DFT results

Crystal & Symmetry & Functional & Result \\
\hline
hexagonal Ti2Si3 & P63/mmc & OFR2 & formation energy per atom -0.39 eV atom⁻¹ \\
tetragonal WMoRu & P4/nmm & HSE06 & calculated band-gap energy 0.00 eV \\